Computed values

Compound, Symmetry, System, Functional, Density of states within about 0.2 eV of the Fermi energy [states/eV per atom], Energy relative to the unstrained structure [meV per atom], Shearing stress (τ) [GPa]
epsilon-Ag3Sn, Pmmn, +3% shear strain between [010] and [001], DFT (PBEsol), 0.278, 1.446, 0.840